Crystal  Symmetry  Functional  Enthalpy of formation [eV atom⁻¹]
monoclinic Cl4CoCsK  P2_1/m  r2SCAN+U+rVV10  -1.78
monoclinic BiTe5Y5  C2/m  r2SCAN+rVV10  -1.57
tetragonal PdPt4Sb3Sr2  P-4m2  DFT-r2SCAN  -0.79
monoclinic FeRu2(CO)6Cl6·2H2O  P2_1/c  r2SCAN+U+rVV10  -0.97
tetragonal RhZnZr4  P4/mmm  DFT-r2SCAN  -0.41
monoclinic CuZr  Cm  DFT-r2SCAN  -0.14
monoclinic Ag8SSe2  Cm  DFT-r2SCAN  -0.02
monoclinic C15H11ClO2  P2_1  r2SCAN+rVV10  -0.14
Sr2Gd2Ge2O  I4/mmm  DFT-r2SCAN  -1.50
monoclinic Ag3SbSn  P2_1/m  DFT-r2SCAN  0.11
SrFeF4  C2/c  r2SCAN+U  -3.37
monoclinic ErS4SmTl2  P2/m  r2SCAN+rVV10  -1.72